Calculated properties

Si(100)-(2×1), with one H on each dimer atom versus methylated amorphous SiO2 (a model of SiOCH), with 2.8 Si-CH3 and 1.4 OH per nm², initial uptake of Si2Cl6 after the inhibitor (dimethylamino)trimethylsilane (100 Pa; a layer with a one-molecule gap in each cell wherever it stays, which leaves SiOCH with none), at 10 Pa precursor by transition-state theory on HSE06-D3(BJ)//r2SCAN+rVV10 (no better than guessing on published processes) (remark: r2SCAN+rVV10 missed its lab check on sticking probabilities; first steps on ideal surfaces, not a film's selectivity; one patch of a glass that a learned potential made; the limits are for a further step that takes 1 s or no time; the slab may have a lower form; this approach missed its lab check on selectivity) -> lower bound on log10 of the ratio of the uptake rate on H-terminated Si to that on SiOCH at 250 °C -8.2, lower bound on log10 of the ratio of the uptake rate on H-terminated Si to that on SiOCH at 400 °C -6.1, lower bound on log10 of the ratio of the uptake rate on H-terminated Si to that on SiOCH at 550 °C -4.7, upper limit on the base-10 logarithm of the ratio of precursor uptake rates on hydrogen-passivated silicon versus SiOCH at 250 °C -5.1, upper limit on the base-10 logarithm of the ratio of precursor uptake rates on hydrogen-passivated silicon versus SiOCH at 400 °C -3.7, upper limit on the base-10 logarithm of the ratio of precursor uptake rates on hydrogen-passivated silicon versus SiOCH at 550 °C -2.7